Simulation summary

| compound | symmetry | system | method | remark | result |
|---|---|---|---|---|---|
| Cr₂AuSe₄ | Fd-3m, no. 227 | - | WC | - | electronic density of states near the Fermi level (within about 0.4 eV) 0.391 states/eV per atom; spin polarization near the Fermi level 55.95 %; maximum site-projected spin moment 2.777 μ_B |
| Ca₂LuPt₇P₃ | I-4m2, no. 119 | - | vdW-DF-cx | - | electronic density of states near the Fermi level (within about 0.4 eV) 0.313 states/eV per atom |
| Ce2PdIn8 | P4/mmm | +3% uniaxial strain along [100], other dimensions held | DFT (r2SCAN) | - | electronic density of states near the Fermi level (within about 0.4 eV) 0.642 states/eV per atom; spin polarization near the Fermi level 33.76 %; maximum site-projected spin moment 0.923 μ_B |
| Fe4GaAl5 | P4/mmm | no spin | DFT (r2SCAN) | - | electronic density of states near the Fermi level (within about 0.4 eV) 0.830 states/eV per atom; E − EFM (reference started ferromagnetic) 107.5 meV per Fe atom |
| Nb₁₁W | Immm, no. 71 | uniaxial strain ∥ [010]: +1.5%, transverse dimensions constant | DFT (r2SCAN) | - | electronic density of states near the Fermi level (within about 0.4 eV) 1.295 states/eV per atom; total energy per atom referenced to zero strain 2.647 meV atom⁻¹; uniaxial normal stress (compression negative) 3.084 GPa |
| MgNi2 | Pnma | - | DFT (r2SCAN) | - | electronic density of states near the Fermi level (within about 0.4 eV) 0.914 states/eV per atom |
| PdTa₂O₆ | P4₂/mnm, no. 136 | - | DFT (r2SCAN) | doubtful: a missing or small moment may come from starting with too little spin, or none | electronic density of states near the Fermi level (within about 0.4 eV) 0.479 states/eV per atom |
| LaY3Ag4O4 | I4mm | +2% biaxial strain in the (100) plane, other dimensions held | AM05 | - | electronic density of states near the Fermi level (within about 0.4 eV) 0.260 states/eV per atom |
| NiSb₄Te₇ | P-3m1, no. 164 | under an applied pressure of 6 GPa | r²SCAN+rVV10 | doubtful: the average over energy may be far from the value at the Fermi level itself, and can even change the other way | electronic density of states near the Fermi level (within about 0.4 eV) 0.432 states/eV per atom |
| TaNbMo₁₂ | R-3, no. 148 | +0.75% (0001) biaxial strain | hybrid DFT (HSE06) | - | electronic density of states near the Fermi level (within about 0.4 eV) 0.413 states/eV per atom |
| LaNi₃PtAl₆ | Amm2, no. 38 | - | hybrid DFT (HSE06) | - | electronic density of states near the Fermi level (within about 0.4 eV) 0.338 states/eV per atom |
| Fe8Si | I4/mmm | no spin | HSE12s | - | electronic density of states near the Fermi level (within about 0.4 eV) 0.364 states/eV per atom |